Calculated properties

| crystal | system | theory | remark | result |
|---|---|---|---|---|
| Ge(111), with one F on each top Ge atom | etch step (*Ge)3GeF + Cl2(g) → (*Ge)2GeClF + *GeCl (Cl2 breaking the Ge-Ge back bond), 1.25 nm² cell | rev-vdW-DF2//r²SCAN+rVV10 | not checked against measurements | reaction energy from the separated reactants to the product, at the best site found -0.44 eV |
| cyclo[CH(O)CHCHCHCHCH]* + * → cyclo[CCHCHCH(O)CHCH]* + H* over Ir(100) | - | r²SCAN+rVV10//rev-vdW-DF2 | not checked against measurements | energy of reaction with all species adsorbed separately -0.18 eV |
| α-cristobalite SiO2(101) slab terminated by 4.9 single Si–OH groups per nm² of surface | etch step (*NH)Si(CH3)3 + HCl(g) → *NH2 + SiCl(CH3)3(g) (HCl breaking the last Si-N back bond), 1.63 nm² cell | HSE06-D3(BJ)//r²SCAN+rVV10 with a CCSD(T) cluster correction | not checked against measurements | ΔE_rxn with reactants and products at infinite separation -0.17 eV; E(adsorbed products) − E(separated reactants) -0.65 eV; energy required to desorb the volatile reaction product 0.48 eV |
| loss of one I atom from adsorbed CH3CH2I to the Mo(110) surface, leaving C2H5* and I*, at a chlorine precoverage of 8.9 atoms per nm² | 1.12 nm² cell | RPBE//rev-vdW-DF2 | not checked against measurements; the layer rearranges into a higher form than its reference, and a lower one may exist | energy of reaction with all species adsorbed separately 2.03 eV |
| reaction AlH(CH3)2* → Al(CH3)2* + H* on Al-terminated γ-TiAl(110) precovered with 7.3 I per nm² | 1.37 nm² cell | rev-vdW-DF2 | this method puts whole depositions too far uphill; the surface itself rearranges; the layer rearranges into a lower form than its reference; an adsorbed state may be short-lived; the layer has a lower arrangement that the search missed; the search may have missed a lower arrangement of the layer; may include a further rebuilding of the surface | energy of reaction with all species adsorbed separately -0.91 eV |
| GaN (0001) slab carrying 0.75 F per top Ga | ligand transfer F* + TiCl4 → Cl* + TiFCl3, which hands Cl to a top Ga atom (originally bonded to 3 N and 3 F), 1.40 nm² cell | rev-vdW-DF2//r²SCAN+rVV10 | not checked against measurements; the polar slab has an unscreened field | reaction energy from the separated reactants to the separated products, in the surface's lowest form found -0.67 eV |
| BPSG dielectric containing three boron and two phosphorus atoms per 14 silicon atoms (represented by Si28B6P4O75) | reaction B-O + CH3OH → B-OCH3 + H-O of one molecule with one B-O bond, at one 1.36 Å bond picked as typical, with the attacked B bonded to 3 O, and the leaving O to 1 B and 1 Si at an angle of 124° to the bond | PBE0-D3(BJ) on r²SCAN+rVV10 geometries | the same calculation in r2SCAN+rVV10 missed its lab check on reaction energies; the glass is a bond-switching model | reaction energy ΔE referenced to the isolated molecule and the bare glass, negative if favorable 0.11 eV |
| a-TiO2 | reaction Ti-O + HCl → Ti-Cl + H-O of one molecule with one Ti-O bond, at one 1.92 Å bond picked as typical, with the attacked Ti bonded to 6 O, and the leaving O to 3 Ti at angles of 102° and 160° to the bond | PBE0-D3(BJ) on r²SCAN+rVV10 geometries | the same calculation in r2SCAN+rVV10 missed its lab check on reaction energies; a learned potential made the glass; other bonds change too; the search is unsure in glasses with a metal; the molecule splits at another bond first; the attacked bond doesn't fully break | reaction energy ΔE referenced to the isolated molecule and the bare glass, negative if favorable 1.14 eV |
| otherwise clean Si0.5Ge0.5(001)-2×1 | reaction Cl* + H* → HCl(g) (recombinative desorption) at the two atoms of one dimer (Si-Cl and Si-H), 2.46 nm² cell | HSE06-D3(BJ)//r²SCAN+rVV10 | not checked against measurements; one random arrangement of the alloy | energy of reaction to the separated products 2.77 eV |
| reaction Al(EtCp)(CH3)2* → Al(CH3)2* + (EtCp)* on Al-terminated Ni2Al3(10-11) | - | optB88-vdW//rev-vdW-DF2 | this method puts whole depositions too far uphill; an adsorbate's ring lies on the surface, and has nearly left its metal | energy of reaction with all species adsorbed separately -0.47 eV |
| amorphous Si3N4 with F and NH surface densities of 4.3 and 4.3 nm⁻², respectively | etch step (*N)SiF3 + CH3F(g) → *N(CH3) + SiF4(g) (CH3F breaking the last Si-N back bond; once the site has reacted with 2 HF), at the Si that starts bonded to F at 1.57, F at 1.58, F at 1.58 and N at 1.67 Å, whose 1.67 Å bond breaks, 1.16 nm² cell | rev-vdW-DF2//r²SCAN+rVV10 | not checked against measurements; its edge-sharing tetrahedra may be unusually reactive; one patch of a glass that a learned potential made; one site of one small amorphous model; the surface is metastable, as it has a lower form | ΔE_rxn with reactants and products at infinite separation -0.67 eV; E(adsorbed products) − E(separated reactants) -0.94 eV; energy required to desorb the volatile reaction product 0.27 eV |
| amorphous La2Si2O7 | reaction La-O + HCl → La-Cl + H-O of one molecule with one La-O bond, mean over 3 typical bonds | rev-vdW-DF2 on r²SCAN+rVV10 geometries | the same calculation in r2SCAN+rVV10 missed its lab check on reaction energies; a learned potential made the glass; the search is unsure in glasses with a metal; at some sites the attacked bond doesn't fully break; at some sites it includes a lasting rearrangement of the glass | reaction energy ΔE referenced to the isolated molecule and the bare glass, negative if favorable 0.06 eV |